DFT results

compound & space group & system & theory & result \\
\hline
Sc6Si & P-1 & no spin & DFT-r2SCAN & density ρ 3.09 g/cm³; atomisation energy per atom 4.35 eV per atom; total DOS at the Fermi energy 1.389 per eV per atom \\
spinel CuIn$_5$S$_8$ & - & - & r²SCAN+rVV10 & magnetization M 0.00 Bohr magnetons per atom \\
CoSnWO$_6$ & P$\bar{1}$ & - & r²SCAN+U+rVV10 & computed min. direct gap 2.55 eV \\
Co$_2$HfO$_6$ & P$\bar{3}$1m & double counting: fixed, bands: pbesol, kelvin: 600 & PBEsol+DMFT at 600 K with a fixed double counting, paramagnetic & computed paramagnetic-phase band gap from dynamical mean-field theory 0.0 eV; mass renormalisation factor within DMFT 2.38; DMFT electronic specific heat coefficient per formula unit 62.7 mJ/(mol K²); largest long-lived local moment of the paramagnet along a single axis from dynamical mean-field theory 0.77 μ_B; largest equal-time local moment ⟨m_z²⟩^(1/2) from dynamical mean-field theory (DMFT) 1.51 μ_B \\
Cr$_2$Ga & P$\bar{3}$m1 & - & r²SCAN+rVV10 & density ρ 7.17 g/cm³; energy relative to competing phases 40 meV per atom; atomisation energy per atom 3.56 eV per atom; total DOS at the Fermi energy 0.22 per eV per atom \\
Ba$_2$SrAlN$_3$ & P2$_1$/m & treated as non-magnetic & DFT-r2SCAN & mean atomic volume 21.7 Å³/atom \\
Mn$_5$Pd$_3$ & Cmmm & - & DFT-r2SCAN & stabilisation of the most favourable collinear or non-collinear magnetic structure with respect to FM 118 meV per magnetic atom \\
SrAg$_5$Bi$_3$ & P3 & - & DFT-r2SCAN & heat of formation -0.20 eV per atom \\
NiMnCr$_2$O$_6$ & R3 & - & r²SCAN+U & mean atomic volume 9.6 Å³/atom \\
CsCuTeS$_3$ & P2$_1$3 & - & r²SCAN+rVV10 & compression modulus 6 GPa \\
AuGa$_3$O$_6$ & P2$_1$/m & - & DFT-r2SCAN & heat of formation -1.56 eV per atom \\
LuFe$_2$CrO$_6$ & R3 & - & r²SCAN+U & mean atomic volume 10.8 Å³/atom \\
Fe$_{21}$Ga$_7$O$_{40}$ & P1 & - & r²SCAN+U & heat of formation -1.77 eV per atom \\
Al$_2$ZrO$_5$ & Cmcm & - & diffusion Monte Carlo on cohesion (with LDA's fixed nodes, against r²SCAN) & cohesive energy correction ΔE$_{coh}$ from diffusion quantum Monte Carlo 0.01 eV per atom \\
BaSrTc2O6 & I4/mmm & - & DFT-HSE06 & computed band gap 2.85 eV \\
Be4SiO3N2 & I-4m2 & - & the RPA on formation and cohesion (on r²SCAN's orbitals) & formation energy in the random phase approximation -2.36 eV per atom; cohesive energy E$_{coh}$ from ACFDT-RPA 5.77 eV per atom \\
Cs2Ba2Te3 & I4/mmm & - & DFT-r2SCAN & mean atomic volume 56.9 Å³/atom \\
Ta$_4$Nb$_2$Fe$_7$H$_3$ & R32 & - & DFT-r2SCAN & heat of formation -0.07 eV per atom \\
Mo$_3$B & Cmcm & (041) face & DFT-r2SCAN & workfunction 4.15 eV \\
Y$_2$Fe$_3$Ru & R$\bar{3}$m & - & DFT-PBEsol & magnetization M 0.88 Bohr magnetons per atom \\
sinhalite (MgAlBO$_4$) & - & (111) face & r²SCAN+rVV10 & surface energy σ 1.92 J/m^2 \\
Sr$_2$Zn$_2$TiN$_4$ & P$\bar{1}$ & - & DFT-r2SCAN & magnetization M 0.00 Bohr magnetons per atom \\
NbSbSe$_4$ & P2/c & - & r²SCAN+rVV10 & magnetization M 0.00 Bohr magnetons per atom \\
GeMoSe$_5$ & P$\bar{1}$ & - & r²SCAN+rVV10 & density ρ 5.16 g/cm³; energy relative to competing phases 47 meV per atom; atomisation energy per atom 3.77 eV per atom \\
ZrMoN$_2$ & P6$_3$/mmc & - & DFT-r2SCAN & compression modulus 292 GPa \\
BiMoO$_4$ & P2$_1$/c & - & r²SCAN+rVV10 & computed min. direct gap 0.80 eV \\
PdTe$_2$ & Pa$\bar{3}$ & double counting: fixed, bands: pbesol, kelvin: 600 & PBEsol+DMFT at 600 K with a fixed double counting & magnetic-ion PDOS normalized to the total DOS at the poorer DMFT gap edge (0 when the gap is absent or determined by a wide band) 0.00 % \\
TiMnH & R3 & double counting: fixed, bands: r2scan, kelvin: 600 & r²SCAN+DMFT at 600 K with a fixed double counting & magnetic-ion PDOS normalized to the total DOS at the poorer DMFT gap edge (0 when the gap is absent or determined by a wide band) 0.00 % \\
LaIrSi & P2$_1$3 & - & derived from VASP (revTPSS) and from the RPA on formation and cohesion (on r²SCAN's orbitals) & absolute deviation of the functional's formation energy E$_f$ from the RPA value 0.00 eV per atom \\
Ba3Sb2P4 & P21 & - & DFT-r2SCAN & heat of formation -0.93 eV per atom \\
NbGe$_6$ & P6/mmm & - & DFT-r2SCAN & mean atomic volume 19.2 Å³/atom \\
anti-Ruddlesden–Popper Ca$_4$As$_2$O & - & - & r²SCAN+rVV10 & compression modulus 64 GPa \\